crystal & symmetry & system & theory & remark & principal value of A(²⁵Mg) with the lowest magnitude [MHz] & ²⁵Mg HFC principal component Aii (middle in magnitude) [MHz] & ²⁵Mg HFC principal component Aii (largest in magnitude) [MHz] \\
\hline
alpha-quartz SiO₂ & - & substitutional Mg impurity at the Si site neighboring a substitutional N impurity at the O site, charge +1, spin 1, about C1 symmetry, nucleus: Mg with 4 O at 1.84 to 2.19 Å, part of the defect, 3.49 Å from the atom with the most spin & HSE & the isotropic part lacks core polarization & -0.11 & 0.20 & 0.21 \\
MgO & Fm-3m & vacancy of Mg, charge +2, spin 2, about D4h symmetry, nucleus: Mg with 6 O at 2.07 to 2.14 Å, 2.14 Å from the atom with the most spin, mean of 8 alike & HSE & HSE06, which gave the structure, may spread the hole too far; the isotropic part lacks core polarization & 0.59 & 0.74 & 0.79 \\
bixbyite In₂O₃ & - & substitutional Mg impurity at the In site neighboring the In vacancy, charge -1, spin 1/2, on the In site with 6 O at a mean 2.18 Å and the In site with 6 O at a mean 2.19 Å, about C1 symmetry, nucleus: Mg with 5 O at 2.05 to 2.15 Å, part of the defect, 2.52 Å from the atom with the most spin & HSE & the isotropic part lacks core polarization & 0.06 & 0.66 & 0.67 \\
β-Si₃N₄ & - & substitutional Mg impurity at the Si site neighboring a substitutional O impurity at the N site, charge +1, spin 1, on the N site with 3 Si at a mean 1.74 Å, about C1 symmetry, nucleus: Mg with 3 N at 1.90 to 2.01 Å and 1 O at 1.94 Å, part of the defect, 1.97 Å from the atom with the most spin & HSE & the isotropic part lacks core polarization & 3.11 & 3.26 & 3.40 \\
rutile TiO2 & P42/mnm & Mg on Ti's site, charge -1, spin 1/2, about Cs symmetry, nucleus: Mg with 6 O at 2.03 to 2.08 Å, part of the defect, 2.08 Å from the atom with the most spin & HSE & this charge is never the stable one; the isotropic part lacks core polarization & 1.66 & 2.45 & 2.51 \\
α-Al₂O₃ & - & substitutional Mg impurity at the Al site neighboring the O vacancy, charge 0, spin 1/2, about C1 symmetry, nucleus: Mg with 5 O at 1.94 to 2.08 Å, part of the defect, 3.28 Å from the atom with the most spin & HSE & the isotropic part lacks core polarization & -19.2 & -19.3 & -25.7 \\